Relaxed structures from a DFT study of Ga on As's site next to S on As's site in GaAs (F-43m)

They can include metastable forms, forms that only their symmetry keeps from distorting, and reference structures, such as a clean host or a free molecule. Many lattices were held, and may come from another functional. Learned potentials proposed many of the starting structures, and made any amorphous part.

A supercell with the defect (106 As, 109 Ga and 1 S atoms, charge -1), relaxed in r2SCAN:
216
Lattice="0 0 -17.0037 17.0042 0 0 0 -17.0043 0" pbc="T T T"
Ga 8.503 -14.174 -17.002
Ga 5.664 -11.335 -17.002
Ga 2.825 -8.486 -17.001
Ga 14.171 -8.517 -17.002
Ga 0.01 -5.667 -16.978
Ga 14.169 -2.822 -16.977
Ga 11.352 -0.009 -17
As 1.396 -15.57 -15.569
As 7.083 -15.589 -15.591
As 12.757 -15.586 -15.587
As 4.248 -12.756 -15.591
As 9.919 -12.753 -15.587
As 15.586 -12.756 -15.585
As 1.416 -9.919 -15.59
As 7.085 -9.918 -15.587
As 12.75 -9.922 -15.584
As 4.251 -7.08 -15.588
As 9.916 -7.088 -15.585
As 15.575 -7.081 -15.592
As 7.081 -4.251 -15.586
As 12.758 -4.264 -15.592
As 1.426 -4.244 -15.59
As 4.261 -1.435 -15.576
As 9.919 -1.418 -15.59
As 15.589 -1.407 -15.586
Ga 2.837 -17 -14.194
Ga 8.5 -17.001 -14.171
Ga 0.013 -14.16 -14.158
Ga 5.667 -14.172 -14.172
Ga 11.337 -14.174 -14.172
Ga 2.838 -11.338 -14.171
Ga 8.5 -11.338 -14.17
Ga 14.174 -11.34 -14.172
Ga 0.006 -8.501 -14.172
Ga 5.664 -8.5 -14.173
Ga 11.335 -8.503 -14.169
Ga 2.81 -5.679 -14.172
Ga 8.497 -5.664 -14.174
Ga 14.172 -5.667 -14.155
Ga 5.675 -2.819 -14.163
Ga 11.338 -2.828 -14.172
Ga 17.001 -2.837 -14.18
Ga 14.156 -0.023 -14.169
As 4.249 -15.588 -12.754
As 9.919 -15.586 -12.753
As 15.585 -15.592 -12.76
As 7.084 -12.753 -12.753
As 12.754 -12.754 -12.754
As 4.252 -9.919 -12.753
As 9.918 -9.92 -12.752
As 15.585 -9.916 -12.756
As 7.084 -7.084 -12.755
As 12.751 -7.087 -12.751
As 4.245 -4.252 -12.763
As 9.922 -4.253 -12.757
As 1.418 -1.415 -12.763
As 1.417 -12.74 -12.741
As 1.415 -7.095 -12.742
As 15.589 -4.25 -12.748
As 7.096 -1.416 -12.743
As 12.742 -1.419 -12.741
Ga 5.668 -17.002 -11.337
Ga 2.837 -14.17 -11.336
Ga 8.501 -14.17 -11.336
Ga 14.173 -14.176 -11.34
Ga 0.002 -11.33 -11.331
Ga 5.668 -11.338 -11.337
Ga 11.337 -11.338 -11.336
Ga 2.834 -8.508 -11.332
Ga 8.5 -8.501 -11.337
Ga 14.172 -8.503 -11.335
Ga 0 -5.669 -11.332
Ga 5.662 -5.665 -11.341
Ga 11.336 -5.667 -11.336
Ga 2.832 -2.832 -11.344
Ga 8.508 -2.832 -11.334
Ga 14.169 -2.835 -11.332
Ga 0.002 -0.002 -11.343
Ga 11.33 0.001 -11.33
As 1.417 -15.588 -9.92
As 7.086 -15.586 -9.918
As 12.753 -15.586 -9.919
As 4.252 -12.752 -9.918
As 9.919 -12.753 -9.919
As 15.586 -12.752 -9.919
As 1.417 -9.918 -9.918
As 7.085 -9.919 -9.919
As 12.754 -9.919 -9.918
As 4.252 -7.086 -9.92
As 9.919 -7.085 -9.919
As 15.586 -7.087 -9.918
As 7.087 -4.253 -9.921
As 12.751 -4.252 -9.918
As 1.418 -4.25 -9.92
As 4.25 -1.417 -9.921
As 9.919 -1.418 -9.919
As 15.588 -1.416 -9.919
Ga 14.173 -17.002 -8.501
Ga 0 -14.173 -8.499
Ga 5.666 -14.173 -8.5
Ga 11.337 -14.17 -8.5
Ga 2.833 -11.333 -8.505
Ga 8.501 -11.338 -8.501
Ga 14.171 -11.335 -8.496
Ga 0 -8.508 -8.505
Ga 5.668 -8.502 -8.501
Ga 11.336 -8.502 -8.5
Ga 2.837 -5.667 -8.503
Ga 8.504 -5.668 -8.497
Ga 14.173 -5.666 -8.504
Ga 0.005 -2.83 -8.499
Ga 5.667 -2.836 -8.502
Ga 11.332 -2.833 -8.506
Ga 2.834 -0.001 -8.496
Ga 8.506 0 -8.506
As 4.252 -15.586 -7.084
As 9.919 -15.586 -7.085
As 15.59 -15.593 -7.08
As 7.085 -12.754 -7.084
As 12.754 -12.754 -7.083
As 1.416 -12.743 -7.094
As 4.253 -9.92 -7.085
As 9.919 -9.919 -7.085
As 15.586 -9.912 -7.077
As 1.419 -7.098 -7.097
As 7.085 -7.085 -7.084
As 12.755 -7.083 -7.084
As 9.927 -4.253 -7.079
As 15.586 -4.252 -7.09
As 4.247 -4.25 -7.082
As 1.417 -1.417 -7.079
As 7.096 -1.418 -7.097
As 12.741 -1.415 -7.096
Ga 11.338 -17.001 -5.667
Ga 2.82 -14.166 -5.674
Ga 8.499 -14.173 -5.663
Ga 14.174 -14.173 -5.666
Ga 5.666 -11.34 -5.664
Ga 11.337 -11.338 -5.667
Ga 17.002 -11.339 -5.666
Ga 2.838 -8.503 -5.667
Ga 8.501 -8.503 -5.668
Ga 14.167 -8.492 -5.657
Ga 0.017 -5.672 -5.69
Ga 5.667 -5.666 -5.667
Ga 11.347 -5.672 -5.657
Ga 8.501 -2.837 -5.668
Ga 14.169 -2.816 -5.689
Ga 5.676 -0.014 -5.676
Ga 2.835 -2.831 -5.646
Ga 0.006 -0.001 -5.642
As 1.437 -15.581 -4.258
As 7.082 -15.586 -4.251
As 4.252 -12.756 -4.251
As 9.92 -12.753 -4.251
As 1.418 -9.92 -4.251
As 7.086 -9.919 -4.251
As 12.755 -9.919 -4.25
As 4.25 -7.085 -4.25
As 9.92 -7.084 -4.251
As 1.386 -4.268 -4.261
As 7.084 -4.249 -4.251
As 15.574 -1.451 -4.258
As 4.261 -1.399 -4.264
As 9.918 -1.416 -4.251
As 12.756 -15.59 -4.249
As 15.591 -12.756 -4.248
As 15.6 -7.07 -4.241
As 12.768 -4.238 -4.242
Ga 14.206 -16.994 -2.841
Ga 0.002 -14.195 -2.836
Ga 5.667 -14.172 -2.817
Ga 11.338 -14.173 -2.835
Ga 2.832 -11.345 -2.83
Ga 8.508 -11.332 -2.833
Ga 14.172 -11.343 -2.836
Ga 0.002 -8.508 -2.83
Ga 5.667 -8.502 -2.835
Ga 11.338 -8.501 -2.84
Ga 8.497 -5.668 -2.837
Ga 14.154 -5.684 -2.827
Ga 2.846 -5.636 -2.844
Ga 0.089 -2.752 -2.785
Ga 5.647 -2.835 -2.84
Ga 11.331 -2.833 -2.831
Ga 2.764 -0.079 -2.793
Ga 8.494 -0.003 -2.83
As 4.244 -15.594 -1.444
As 9.925 -15.595 -1.417
As 15.579 -15.574 -1.395
As 1.418 -12.764 -1.417
As 7.093 -12.745 -1.417
As 12.742 -12.743 -1.418
As 4.243 -9.912 -1.417
As 9.925 -9.914 -1.417
As 15.589 -9.924 -1.417
As 1.405 -7.059 -1.434
As 7.095 -7.096 -1.418
As 12.752 -7.086 -1.404
As 4.263 -4.258 -1.401
S 15.54 -4.3 -1.398
As 9.914 -4.25 -1.417
Ga 1.412 -1.412 -1.37
As 7.073 -1.416 -1.418
As 12.778 -1.428 -1.434
Ga 2.803 -2.781 -0.054
Ga 5.64 -17.001 0
Ga 2.837 -14.198 0
Ga 14.164 -14.161 -0.015
Ga 0.004 -11.349 -0.001
Ga 11.331 -11.334 -0.003
Ga 8.505 -8.507 -0.003
Ga 5.676 -5.674 -0.017
Ga 11.322 -5.668 0.002
Ga 8.489 -2.83 -0.002
Ga 0.053 -0.03 -0.043
